Calculated properties

Within HSE06 (relaxed in HSE06), H_i in a-In-Ga-Sn-O (In:Ga:Sn = 4:1:1) (155-atom sample no. 5, Fermi level at the conduction band minimum, against ½H2) (remark: a learned potential made the glass; not checked against measurements) is found to have a defect formation energy at the lowest-energy site, q = +1 of -1.59 eV and a ΔEf(q = -1) at the lowest-energy site, with q = -1 limited to the hydride of 1.23 eV.
Within RPBE//r²SCAN+rVV10, the etch step *SnF2 + *O + HF(g) + HF(g) → *SnF2-F + *O-H + HF(g) (HF splitting its H-F bond over SnF2 and O, with a second HF as the proton's relay) on fluorinated rutile SnO2(110), with 4.7 terminal F and 4.7 bridging F per nm² (at a site with one Sn that starts bonded to O at 2.02, O at 2.02, O at 2.03, O at 2.03, F at 2.08 and F at 2.08 Å, 1.29 nm² cell) (remark: not checked against measurements; sensitive to the slab's thickness) is found to have an activation energy from the adsorbed state of 1.47 eV, a ΔE‡ measured from the separated reactants of 1.50 eV, an Ea,rev (from adsorbed products) of 0.03 eV and an effective activation energy Ea,eff (largest rise from any state to any subsequent state, desorption included) of 1.72 eV.
Within r²SCAN on PBEsol geometries, randomly placed Ir atoms on Cu sites in CuAl2 (I4/mcm) (11.9 per 100 lattice sites, or 36% of the Cu sites) is found to have an approximate Cu share of the projected DOS at the Fermi level of 28 %, an approximate Al share of the projected DOS at the Fermi level of 38 % and an approximate Ir share of the projected DOS at the Fermi level of 34 %.
Within transition-state theory on HSE06-D3(BJ)//r²SCAN+rVV10, the etch step (*O)SiF3 + CF3(g) → *OCF3 + SiF3(g) (CF3• breaking the last Si-O back bond, from the O side; once the site has reacted with 1 HF) on amorphous SiO2 with 4.1 F per nm² (at a site where one Si atom starts bonded to F at 1.56, F at 1.56, F at 1.57, O at 1.60 Å, 1.45 nm² cell) (remark: this method missed its lab check on barriers; one patch of a glass that a learned potential made; one site of one small amorphous model; semilocal DFT tends to lower or remove radicals' barriers; the surface is metastable, as it has a lower form) is found to have a lg(r/s⁻¹) per free surface site at 25 °C, starting from the gas at a pressure of 1 Torr of -39.4, a lg(r/s⁻¹) per free surface site at 250 °C, starting from the gas at a pressure of 1 Torr of -21.8 and a lg(r/s⁻¹) per free surface site at 600 °C, starting from the gas at a pressure of 1 Torr of -12.3.
the first intermediate in the aqueous cleavage of the Si-O bond of Si(OH)3-OB(OH)3⁻ (a cluster model of borosilicate glass) by H3PO4 with H3O⁺ (3 further explicit waters, etchant at 1 mol/L, its parts already together, associative path; at this point: adduct) was studied in B3LYP-D4/C-PCM, where its Si-O bond distance (bond to the leaving group) equals 1.667 Å.
Within rev-vdW-DF2, the reaction Ti(CH3)2Cp2* → Ti(cyclo[CCHCHCHCH])(CH3)2(Cp)* + H* on Si-terminated C54-TiSi2(111) precovered with 8.8 Si per nm² (1.82 nm² cell) (remark: the search may have missed a lower arrangement of the layer) is found to have a C-H bond length in the transition state (breaking bond) of 1.15 Å, a ν_imag of the transition state (magnitude, slab frozen) of 96 cm-1, a q_Bader(ads) at the TS of -0.09 e and a zero-point vibrational energy correction to the forward reaction barrier of -0.09 eV.
Within r²SCAN+rVV10, fluorinated anatase TiO2(101), with 5.2 terminal F and 5.2 bridging F per nm², after adsorbing 3.4 HF per nm² (1.16 nm² cell) (remark: a rebuilt layer, which a real surface needn't reach; from a provisional projection) is found to have a mean pre-modification ICOHP of the unbroken back bonds to Ti for a lifted surface O atom that binds 2 added H of -3.85 eV and an average ICOHP of the intact O–Ti back bonds after modification for a lifted surface O atom bonded to 2 added H of -2.90 eV.
Within PBE0-D3(BJ)//ωB97X-D3(BJ), the product complex for the gas-phase ligand-exchange reaction SnCl2 + Ga(CH3)3 → Sn(CH3)Cl + Ga(CH3)2Cl (singlet) (remark: not checked against measurements) is found to have a 298 K enthalpy referenced to the isolated reactants of -107.6 kJ/mol.
Within HSE, C on As's site next to Ga on As's site in zinc-blende GaAs (F-43m) (in its lowest form at each charge) (remark: the spin is unsure; it may have changed its form) is found to have a ΔEf at -2% biaxial strain in the (001) plane, lowest-energy defect orientation, q = +1, EF = E_VBM of -248 meV.
Within RPBE-D3//r²SCAN+rVV10, HBr adsorbed on β-Si3N4(10-10) with 4.5 NH2 and 4.5 NH per nm² (coverage 0.76 per nm², reacted: split into Br (unbound) and H (on N), 1 Br-H bond opened) (remark: not checked against measurements; other products may be lower) is found to have a reaction energy for chemisorption from the gas, with reaction at the surface (negative = exothermic) of -1.66 eV.
the reaction ZrBr4* + SiI3* → ZrBr3* + SiBrI3* on Si-terminated ZrSi2(021) (axes c < a < b) was studied in RPBE//rev-vdW-DF2 (remark: this method puts whole depositions too far uphill; an adsorbed state has a lower form, perhaps behind a barrier), where its reaction energy at infinite separation of the adsorbed species equals 0.82 eV.
A hydroxyl's O at interstitial H (charge +1) in a-GaZnO (Ga:Zn = 1:2) was studied in r²SCAN with a full core hole (remark: such values missed their lab check; a learned potential made the glass; most sites include a lasting rearrangement of the glass), where its shift of the O K-edge absorption threshold with respect to the same atom in the absence of the defect, maximum across 27 sites equals 2.51 eV, its O K-edge NEXAFS onset shift scatter (1σ, N = 27 sites) equals 0.34 eV, its average defect-induced shift in the oxygen K-edge absorption onset over the 7 sites with 1 Ga and 1 Zn bonded neighbours, each referenced to the same atom without the defect equals 1.62 eV, its average defect-induced shift in the oxygen K-edge absorption onset over the 6 sites with 1 Ga and 2 Zn bonded neighbours, each referenced to the same atom without the defect equals 1.74 eV, its per-atom defect-induced shift of the O K-edge onset, averaged over the 3 O sites coordinated by 2 Zn equals 1.67 eV and its per-atom defect-induced shift of the O K-edge onset, averaged over the 9 O sites coordinated by 3 Zn equals 1.89 eV.